Simulation summary

formula; symmetry; system; theory; remark; result
Hg3Tl2Se4; No. 52; -; r2SCAN+rVV10; -; formation energy -0.31 eV/atom
L12 GaFe3; No. 221; transition: Curie; DFT-PBE; -; "energy of disordered spins above the order 202 meV per spin; share of their size that disordered spins keep 88 %; change of pressure as the spins disorder -2.1 GPa"
CuLi2F4; No. 14; -; DFT-r2SCAN; the magnetic order is undecided; "largest atomic moment 0.78 μB; magnetisation 0.00 T; lead of parallel spins over the best other order 0.0 meV per magnetic atom"
Cd2AgTlS4; No. 7; -; r2SCAN+rVV10; -; volume 25.2 Å³/atom